DFT results

UNiBa$_2$O$_6$ (space group #225) | PBEsol | mean linear thermal expansion coefficient at 300 K (full QHA, PBEsol) 12.5 ×10⁻⁶ K⁻¹ | fraction of the positive contribution to thermal expansion canceled by modes with negative Grüneisen parameters at 300 K (PBEsol) 0.00 %
Ga$_2$Mn$_6$C (space group #123) | PBEsol | mean linear thermal expansion coefficient at 300 K (full QHA, PBEsol) 8.8 ×10⁻⁶ K⁻¹ | fraction of the positive contribution to thermal expansion canceled by modes with negative Grüneisen parameters at 300 K (PBEsol) 10 %
cadmium cyanamide (space group #166) | PBEsol | mean linear thermal expansion coefficient at 300 K (full QHA, PBEsol) 11.9 ×10⁻⁶ K⁻¹ | fraction of the positive contribution to thermal expansion canceled by modes with negative Grüneisen parameters at 300 K (PBEsol) 3 %
CoLu$_2$Ge$_2$ (space group #12) | PBEsol | mean linear thermal expansion coefficient at 300 K (full QHA, PBEsol) 11.0 ×10⁻⁶ K⁻¹ | fraction of the positive contribution to thermal expansion canceled by modes with negative Grüneisen parameters at 300 K (PBEsol) 4 %
L10 MnPd (space group P4/mmm) | PBEsol | mean linear thermal expansion coefficient at 300 K (full QHA, PBEsol) 11.3 ×10⁻⁶ K⁻¹ | fraction of the positive contribution to thermal expansion canceled by modes with negative Grüneisen parameters at 300 K (PBEsol) 0.00 %